C5H4Br13Cu5N (P-1) / r2SCAN+rVV10 / average partial charge on nitrogen by Bader partitioning -1.34 e / average partial charge on hydrogen by Bader partitioning 0.24 e / average partial charge on copper by Bader partitioning 0.82 e / average partial charge on carbon by Bader partitioning 0.22 e / average partial charge on bromine by Bader partitioning -0.37 e
AlCr3O6 (aluminum chromium oxide) (P-3m1) / r2SCAN+U / average partial charge on aluminum by Bader partitioning 2.57 e / average partial charge on chromium by Bader partitioning 1.83 e / average partial charge on oxygen by Bader partitioning -1.35 e
Nb-V-Ga compound NbV2Ga4 (I4/mmm) / r2SCAN / average partial charge on niobium by Bader partitioning 0.88 e / average partial charge on vanadium by Bader partitioning 0.74 e / average partial charge on gallium by Bader partitioning -0.59 e
CdCl2OPb (P21/c) / r2SCAN / average partial charge on lead by Bader partitioning 1.35 e / average partial charge on cadmium by Bader partitioning 1.24 e / average partial charge on oxygen by Bader partitioning -1.22 e / average partial charge on chlorine by Bader partitioning -0.68 e
C10H10F2N2O4 (P21) / r2SCAN+rVV10 / average partial charge on carbon by Bader partitioning 0.68 e / average partial charge on hydrogen by Bader partitioning 0.19 e / average partial charge on oxygen by Bader partitioning -1.20 e / average partial charge on nitrogen by Bader partitioning -1.31 e / average partial charge on fluorine by Bader partitioning -0.68 e
Na4Ru(NO2)6·H2O (C2/c) / r2SCAN / average partial charge on sodium by Bader partitioning 0.90 e / average partial charge on ruthenium by Bader partitioning 1.30 e / average partial charge on nitrogen by Bader partitioning 0.44 e / average partial charge on hydrogen by Bader partitioning 0.63 e / average partial charge on oxygen by Bader partitioning -0.68 e
La-Pt-Sn compound La3Pt2Sn4 (C2/m) / r2SCAN / average partial charge on lanthanum by Bader partitioning 1.58 e / average partial charge on platinum by Bader partitioning -1.46 e / average partial charge on tin by Bader partitioning -0.46 e
Ca2Ir4AlSi3 (calcium iridium aluminum silicide) (P-4m2) / r2SCAN / average partial charge on calcium by Bader partitioning 1.43 e / average partial charge on iridium by Bader partitioning -2.01 e / average partial charge on aluminum by Bader partitioning 2.03 e / average partial charge on silicon by Bader partitioning 1.05 e
Ti2RuRh9 (P4/mmm) / r2SCAN / average partial charge on titanium by Bader partitioning 1.56 e / average partial charge on ruthenium by Bader partitioning 0.24 e / average partial charge on rhodium by Bader partitioning -0.37 e
Y-Al-Sn compound Y3Al2Sn2 (Immm) / r2SCAN / average partial charge on yttrium by Bader partitioning 1.53 e / average partial charge on tin by Bader partitioning -2.19 e
Y4Pd2O (yttrium palladium oxide) (P21/m) / r2SCAN / average partial charge on yttrium by Bader partitioning 1.56 e / average partial charge on palladium by Bader partitioning -2.37 e / average partial charge on oxygen by Bader partitioning -1.49 e
Ti-Co-Pd compound TiCoPd (C2/m) / r2SCAN / average partial charge on titanium by Bader partitioning 1.42 e / average partial charge on cobalt by Bader partitioning -0.53 e / average partial charge on palladium by Bader partitioning -0.89 e
Zr2Pd3Au3 (R32) / r2SCAN / average partial charge on zirconium by Bader partitioning 1.83 e / average partial charge on palladium by Bader partitioning -0.51 e / average partial charge on gold by Bader partitioning -0.71 e
Nb2V3W2 (C2/m) / r2SCAN / average partial charge on niobium by Bader partitioning 0.00 e / average partial charge on vanadium by Bader partitioning 0.53 e / average partial charge on tungsten by Bader partitioning -0.80 e
Tm9Fe10Ge10 (thulium iron germanide) (Immm) / r2SCAN / average partial charge on thulium by Bader partitioning 1.50 e / average partial charge on iron by Bader partitioning -0.07 e / average partial charge on germanium by Bader partitioning -1.27 e
Cl2Co2O5Sr3 (Imm2) / r2SCAN+U / average partial charge on strontium by Bader partitioning 1.61 e / average partial charge on cobalt by Bader partitioning 1.64 e / average partial charge on oxygen by Bader partitioning -1.30 e / average partial charge on chlorine by Bader partitioning -0.81 e
CsK2CeBr8 (P2/m) / r2SCAN+rVV10 / average partial charge on cesium by Bader partitioning 0.87 e / average partial charge on potassium by Bader partitioning 0.86 e / average partial charge on cerium by Bader partitioning 2.03 e / average partial charge on bromine by Bader partitioning -0.58 e
RbCaInTe3 (Cmcm) / r2SCAN+rVV10 / average partial charge on rubidium by Bader partitioning 0.81 e / average partial charge on calcium by Bader partitioning 1.47 e / average partial charge on indium by Bader partitioning 0.74 e / average partial charge on tellurium by Bader partitioning -1.01 e
Y-Zr-Zn compound YZr2Zn3 (P4/mmm) / r2SCAN / average partial charge on yttrium by Bader partitioning 1.42 e / average partial charge on zirconium by Bader partitioning 1.09 e / average partial charge on zinc by Bader partitioning -1.20 e
Cl2Cu5PS4 (Amm2) / r2SCAN / average partial charge on copper by Bader partitioning 0.60 e / average partial charge on phosphorus by Bader partitioning 1.22 e / average partial charge on sulfur by Bader partitioning -0.73 e / average partial charge on chlorine by Bader partitioning -0.65 e
Ba2ThTiS6 (barium thorium titanium sulfide) (C2/m) / r2SCAN+rVV10 / average partial charge on barium by Bader partitioning 1.54 e / average partial charge on thorium by Bader partitioning 2.31 e / average partial charge on titanium by Bader partitioning 1.93 e / average partial charge on sulfur by Bader partitioning -1.22 e
Br3Na7O2 (I4/mmm) / r2SCAN / average partial charge on sodium by Bader partitioning 0.85 e / average partial charge on oxygen by Bader partitioning -1.61 e / average partial charge on bromine by Bader partitioning -0.91 e
Ni-Pt compound Ni5Pt (Amm2) / r2SCAN / average partial charge on nickel by Bader partitioning 0.11 e / average partial charge on platinum by Bader partitioning -0.56 e
NaAgCa2Br6 (R3) / r2SCAN+rVV10 / average partial charge on sodium by Bader partitioning 0.87 e / average partial charge on silver by Bader partitioning 0.54 e / average partial charge on calcium by Bader partitioning 1.57 e / average partial charge on bromine by Bader partitioning -0.76 e